Task: estimate the PBEsol result for Ti$_{6}$CrMn$_{5}$ (No. 65).
Answer: electronic density of states near the Fermi level (within about 0.4 eV) 1.292 states/eV per atom, spin polarisation of the electronic states near the Fermi level -2.98 % and maximum spin magnetic moment on a single atom 1.450 μB

Task: estimate the HSE06 result for the (010) LaY$_{2}$ScO$_{6}$ surface (No. 8) (5.6 Å thin film).
Answer: conduction band minimum below the vacuum level 1.18 eV

Q: What does r2SCAN give for the (11$\bar{2}$0) LaYBi$_{2}$ surface (No. 166) (9.1 Å thin film)?
A: The average nearest-neighbor distance is 3.131 Å, the extent of the slab's atomic coordinates along the surface normal is 7.171 Å and the separation of the closest pair of atoms is 3.033 Å.

Q: What does PBEsol give for Sc$_{2}$Fe$_{3}$Al (No. 194)?
A: The net magnetization is 0.54 μ_B/atom.

Task: estimate the PBEsol result for Y2PdGe (Amm2) (remark: without LO-TO splitting).
Answer: highest-frequency Γ mode without LO–TO splitting 197 1/cm

Task: estimate the r2SCAN result for Ba$_{3}$Sr$_{4}$ (No. 139).
Answer: electronic density of states near the Fermi level (within about 0.4 eV) 1.423 states/eV per atom

Q: What does r2SCAN give for a neutral vacant nickel site (site 3 of 3) in Ni$_{8}$In$_{2}$Bi (No. 123) (supercell size: 44 atoms, reference: pure elements)?
A: The formation enthalpy is 0.35 eV.

Task: estimate the PBEsol0 result for a substitutional cobalt impurity at the selenium site in beta-InSe (No. 194) (doped with 25% cobalt).
Answer: calculated energy gap between occupied and unoccupied states 0.000 eV

Q: What does SCAN+rVV10 give for the (100) GaAs surface (No. 136) (10.4 Å thin film) (remark: doubtful: it includes the strain energy of another functional's geometry)?
A: The surface formation energy is 0.54 J/m2.
As measured, GaAs (F-43m) has a surface energy of 0.73 J/m² (single crystal, (110) face, indentation bend fracture).

Q: What does HISS+SOC give for the (110) surface of NaSrAs (F-43m) (7.6 Å film)?
A: The conduction band minimum below the vacuum level is 2.64 eV.

Q: What does PET-OMAD-S (machine-learned potential) give for La$_{8}$Ga$_{6}$AlTl (No. 42)?
A: The formation energy per atom is -0.55 eV atom⁻¹.

Q: What does r2SCAN give for a neutral vacant copper site (site 3 of 3) in AgCu$_{3}$Al$_{2}$ (No. 156) (supercell of 54 atoms)?
A: The electronic density of states near the Fermi level (within about 0.4 eV) is 0.286 states/eV per atom.